When Al2TiO5 (Cmcm) is measured, the formation enthalpy is -2607 kJ/mol (298 K). Calculations on Al$_2$TiO$_5$ (aluminium titanate) in Pbam, orthorhombic with hybrid DFT (HSE06) yield a formation energy from the elements of -3.1 eV/atom.
With DFT (r2SCAN), we obtain for CoNi$_3$ in P$\bar{6}$m2, hexagonal a formation energy from the elements of 0.0 eV/atom.
Calculations on NbV$_2$Si in P4$_2$/mmc, tetragonal with DFT (r2SCAN) yield a formation energy from the elements of -0.4 eV/atom.
Experiment gives Cu3As (phase not stated) a formation enthalpy of -2.8 kcal/mol, or -0.0304 eV/atom (298 K). Calculations on Cu$_3$As (tricopper arsenide) in Pmmn, orthorhombic with DFT (r2SCAN) yield a formation energy from the elements of 0.1 eV/atom.
Calculations on Mn2GaAlSi2 in P4mm with DFT (r2SCAN) yield a formation energy from the elements of -0.2 eV/atom.
Calculations on Zr$_2$TiB$_6$ in P6/mmm, hexagonal with DFT (r2SCAN) yield a formation energy from the elements of -1.1 eV/atom.
Calculations on AsTe$_3$ in R$\bar{3}$m, rhombohedral with r²SCAN+rVV10 yield a formation energy from the elements of 0.1 eV/atom.
In experiments on AlN (hexagonal, P63mc), the formation enthalpy is -318 kJ/mol (298.15 K). Calculations on 4H-aluminum nitride with hybrid DFT (HSE06) yield a formation energy from the elements of -1.5 eV/atom.
Calculations on RbBaTiTaO6 in P3m1 with DFT (r2SCAN) yield a formation energy from the elements of -3.1 eV/atom.
With DFT (r2SCAN), we obtain for Zn$_2$HfSnN$_4$ in P2$_1$, monoclinic a formation energy from the elements of -0.6 eV/atom.
Calculations on Rb$_3$As$_4$OBr$_4$Cl$_2$F$_7$ in P1, triclinic with DFT (r2SCAN) yield a formation energy from the elements of -1.8 eV/atom.
With hybrid DFT (HSE06), we obtain for Sr$_3$Ta$_2$O$_8$ in C2/c, monoclinic a formation energy from the elements of -3.1 eV/atom.
Calculations on FePdP$_6$ in C2/m, monoclinic with DFT (r2SCAN) yield a formation energy from the elements of -0.4 eV/atom.
Calculations on Na$_2$Li$_2$Cu$_3$Ge$_2$C$_6$ in P$\bar{3}$m1, trigonal with DFT-PBEsol yield a formation energy from the elements of -0.1 eV/atom.
With DFT (r2SCAN), we obtain for Li$_2$Ti$_3$Pd$_2$AuIn$_3$ in I$\bar{4}$m2, tetragonal a formation energy from the elements of -0.5 eV/atom.
With DFT (r2SCAN), we obtain for Al$_4$BCP in Imma, orthorhombic a formation energy from the elements of -0.2 eV/atom.